Simulation summary

According to r2SCAN, Mg2IrSi2 in No. 127 has a reflectance (450 nm) of 44 %, a reflectance (550 nm) of 42 %, a reflectance (633 nm) of 41 % and a reflectance (650 nm) of 41 %.
At the r2SCAN+rVV10 level, C4H4Br2O4 in No. 14 shows an energy above hull of 145 meV/atom, a cohesive energy of 4.54 eV/atom and a density of 2.62 g/cm³.
According to r2SCAN, CaCu2GaAl in Imm2 has an absorption of a small sphere in water (400 to 700 nm) of 26 μm²/μm³ and an absorption of a small sphere in water (700 to 1350 nm) of 4.2 μm²/μm³.
According to r2SCAN, Sc4BiPSe2 in P2/m has a shear modulus of 51.6 GPa, a Young's modulus of 128 GPa, a Poisson ratio of 0.24, a density of 5.53 g/cm³, a hydrostatic bulk modulus of 81.2 GPa and a universal anisotropy index of 0.40.
At the r2SCAN level, V3Cr2Ru in P4/mmm shows an interband ε2 (0.5 eV) of 43, an interband ε2 (0.75 eV) of 26, an interband ε2 (1 eV) of 22, an interband ε2 (1.25 eV) of 26, an interband ε2 (1.5 eV) of 29 and an interband ε2 (2 eV) of 40.
According to r2SCAN, Sr5Pb3 in No. 140 has a permittivity at 633 nm (ε1) of 12 and a permittivity at 633 nm (ε2) of 26.
According to r2SCAN, LiTlSeO4 in P63 has a r2SCAN gap without the coupling of 4.56 eV.
At the r2SCAN level, NaLiBaSn in F-43m shows an interband ε2 (0.5 eV) of 1.0, an interband ε2 (0.75 eV) of 16, an interband ε2 (1 eV) of 20, an interband ε2 (1.25 eV) of 16, an interband ε2 (1.5 eV) of 13 and an interband ε2 (2 eV) of 12.